Calculated properties

monoclinic Bi4RbSe7 (C2/m), neutral Se vacancy (VSe) by r²SCAN+rVV10 => change in net spin moment caused by a single vacancy 0.00 μB
monoclinic Hf2N4Zr3 (C2/m), neutral N vacancy (VN) by DFT-r2SCAN => change in net spin moment caused by a single vacancy 0.00 μB
orthorhombic CdCs2S2 (Ibam), neutral Cd vacancy (VCd) by r²SCAN+rVV10 => change in net spin moment caused by a single vacancy 0.00 μB
rhombohedral C3Ga2V5 (R-3m), neutral Ga vacancy (Vac_Ga) by DFT-r2SCAN => change in net spin moment caused by a single vacancy 0.00 μB
sanmartinite (zinc tungstate), neutral O vacancy (VO) by DFT-r2SCAN => change in net spin moment caused by a single vacancy 0.00 μB
TiNiSi-type CoGeMn, neutral Co vacancy (VCo) by DFT-r2SCAN => change in net spin moment caused by a single vacancy -0.46 μB
BaAg2Mn(AsO4)2 (P-3), neutral O vacancy by r²SCAN+rVV10 => change in net spin moment caused by a single vacancy 0.00 μB
triclinic Ba5N6Ti2 (P-1), neutral N vacancy (VN) by DFT-r2SCAN => change in net spin moment caused by a single vacancy 0.97 μB
orthorhombic IrNZr3 (Cmcm), neutral N vacancy (VN) by DFT-r2SCAN => change in net spin moment caused by a single vacancy 0.00 μB
monoclinic AlO6VY2 (P21/c), neutral O vacancy (Vac_O) by DFT-r2SCAN => change in net spin moment caused by a single vacancy 0.00 μB
tetragonal Fe3Ni4 (I4/mmm), neutral Ni vacancy (VNi) by DFT-r2SCAN => change in net spin moment caused by a single vacancy 0.04 μB
tetragonal Ag2BeSnTe4 (I-42m), neutral Te vacancy (VTe) by r²SCAN+rVV10 => change in net spin moment caused by a single vacancy 0.00 μB
trigonal InSb2Se3 (P-3m1), neutral Se vacancy (VSe) by r²SCAN+rVV10 => change in net spin moment caused by a single vacancy 0.00 μB
monoclinic GeMnNa2O4 (Pc), neutral Mn vacancy (VMn) by r²SCAN+U => change in net spin moment caused by a single vacancy 3 μB
monoclinic MnSiO3 (manganese metasilicate) (C2/c), neutral Mn vacancy (VMn) by r²SCAN+U => change in net spin moment caused by a single vacancy 3 μB
orthorhombic S3TaTl (Pnma), neutral S vacancy (VS) by DFT-r2SCAN => change in net spin moment caused by a single vacancy 0.49 μB